Simulation summary

tetragonal ordered Mg0.8Zn0.2In (110) (P4/mmm, #123), d_slab = 6.7 Å
functional: r2SCAN meta-GGA
remark: doubtful
density of states N(E) averaged over approximately EF ± 0.2 eV: 0.466 states/eV per atom